Computed values

Within PBEsol, Pt4Cd2InGa (space group P4/mmm) is found to have a D(E) averaged from about 0.4 eV below to about 0.4 eV above EF of 0.319 states/eV per atom.
monoclinic SrPdIn3Ga (space group Cm) was studied in HSE06, where its D(E) averaged from about 0.4 eV below to about 0.4 eV above EF equals 0.329 states/eV per atom.
trigonal HfMo2Si3C6 (space group P3m1) was studied in OFR2, where its D(E) averaged from about 0.4 eV below to about 0.4 eV above EF equals 0.313 states/eV per atom.
cubic La3Cu4Sn4 (space group I-43m) was studied in PBEsol, where its D(E) averaged from about 0.4 eV below to about 0.4 eV above EF equals 0.622 states/eV per atom.
trigonal Cr4ZrSe8 (space group P-3m1) was studied in mBEEF, where its D(E) averaged from about 0.4 eV below to about 0.4 eV above EF equals 0.270 states/eV per atom, its electron spin polarization in an energy window around EF equals 50.08 % and its largest on-site spin moment equals 3.072 Bohr magnetons.
Within r2SCAN, orthorhombic Hf2Nb3MoN6 (space group Amm2) (-2% equibiaxial strain in (001)) is found to have a D(E) averaged from about 0.4 eV below to about 0.4 eV above EF of 0.331 states/eV per atom, a strain energy Es of 18.47 meV per atom and a ⟨σ∥⟩ (tension positive) of -13.77 GPa.
monoclinic SnVPt2Se8 (space group P2/m) was studied in GAM, where its D(E) averaged from about 0.4 eV below to about 0.4 eV above EF equals 0.376 states/eV per atom, its electron spin polarization in an energy window around EF equals 51.27 % and its largest on-site spin moment equals 1.771 Bohr magnetons.
Within SCAN, hexagonal MnGa2Al6 (space group P-62c) is found to have a D(E) averaged from about 0.4 eV below to about 0.4 eV above EF of 0.310 states/eV per atom.
Within r2SCAN, orthorhombic WV3O8 (space group Cmmm) (-1% equibiaxial strain in (001)) is found to have a D(E) averaged from about 0.4 eV below to about 0.4 eV above EF of 0.355 states/eV per atom, an electron spin polarization in an energy window around EF of 98.68 %, a largest on-site spin moment of 1.695 Bohr magnetons, a strain energy Es of 3.093 meV per atom and a ⟨σ∥⟩ (tension positive) of -4.372 GPa.
In experiments on unstrained Sr2Fe2O5 (Pnma), the ordered moment is 4.5 μB (for Fe, 77 K). Within r²SCAN+rVV10, brownmillerite Sr2Fe2O5 (space group Pbcm) (ε_[010] = +0.8%, uniaxial) is found to have a D(E) averaged from about 0.4 eV below to about 0.4 eV above EF of 0.173 states/eV per atom, an electron spin polarization in an energy window around EF of -65.68 % and a largest on-site spin moment of 3.806 Bohr magnetons.
orthorhombic Fe11Si (space group Cmmm) (FM state) was studied in AM05, where its D(E) averaged from about 0.4 eV below to about 0.4 eV above EF equals 0.906 states/eV per atom, its electron spin polarization in an energy window around EF equals 20.49 % and its largest on-site spin moment equals 2.318 Bohr magnetons.
trigonal ScTi3Bi2P2 (space group P-3m1) (P3m1 atomic arrangement with 2% mixed pairs) was studied in r2SCAN (remark: doubtful: a label or description may not fit the structure that was computed), where its D(E) averaged from about 0.4 eV below to about 0.4 eV above EF equals 0.553 states/eV per atom and its ΔE relative to the P3m1 ordered structure (24% unlike pairs) equals -9.653 meV per atom.
Within LDA, monoclinic TaNiPt (space group C2/m) (remark: doubtful: the average over energy may be far from the value at the Fermi level itself, and can even change the other way) is found to have a D(E) averaged from about 0.4 eV below to about 0.4 eV above EF of 0.481 states/eV per atom.
Hf3SnC2 MAX phase (fixed Hf3GaC2 cell) was studied in r2SCAN, where its D(E) averaged from about 0.4 eV below to about 0.4 eV above EF equals 0.230 states/eV per atom.
Mn3Se4 (space group Fd-3m) (on the lattice of Ni3Se4) was studied in optPBE-vdW, where its D(E) averaged from about 0.4 eV below to about 0.4 eV above EF equals 0.815 states/eV per atom, its electron spin polarization in an energy window around EF equals -59.06 % and its largest on-site spin moment equals 3.480 Bohr magnetons.
Within HSE06, Ba4MnCuSi6 (space group Fmm2) (remark: not the ground state) is found to have a D(E) averaged from about 0.4 eV below to about 0.4 eV above EF of 0.325 states/eV per atom, an electron spin polarization in an energy window around EF of -25.26 % and a largest on-site spin moment of 4.358 Bohr magnetons.